DFT results

formula & space group & system & functional & result \\
\hline
W$_2$Se$_3$Te & P2/m, monoclinic & nanosheet, thickness of 2 layers & HSE06+D3(BJ) & computed lowest direct bandgap 1.795 eV; harmonic mean of the directional hole effective masses 0.893 m_0 \\
Pb$_2$CdS$_3$ & Imm2, orthorhombic & - & hybrid DFT (HSE06) & computed lowest direct bandgap 1.732 eV \\